Calculated properties

At the HSE06 ΔSCF on r²SCAN+rVV10 geometries level, a Hf atom (bonded to 4 F, and to 2 O of the surface) of intact adsorbed HfF4 on hydroxylated (-111) surface of monoclinic HfO$_2$ with 2.3 terminal and 2.3 bridging OH groups per nm² (at a coverage of 0.76/nm²) (remark: its lab check passed, but had no case like this; less sure for a transition metal in a compound) shows a Hf 4f7/2 binding energy shift relative to the substrate peak of 1.04 eV.

According to r²SCAN ΔSCF on r²SCAN+rVV10 geometries, a Hf atom (in C9H21HfO3; bonded to 3 O, and to 2 O of the surface) of the adsorbed product of the step O-H* + Hf(OiPr)4 → O-Hf(OiPr)3* + iPrOH on α-cristobalite SiO$_2$(101) surface with 4.9 single silanol groups per nm² (at a coverage of 0.61/nm²) (remark: not checked against measurements; the product may have lower forms; less sure for a transition metal in a compound) has a core-level Hf 4f7/2 binding-energy shift (relative to Hf bonded to 4 O in gaseous Hf(OiPr)4) of 0.72 eV, an initial-state part of the Hf 4f7/2 shift (relative to Hf bonded to 4 O in gaseous Hf(OiPr)4) of 1.28 eV and a final-state (screening) part of the Hf 4f7/2 shift (relative to Hf bonded to 4 O in gaseous Hf(OiPr)4) of -0.56 eV.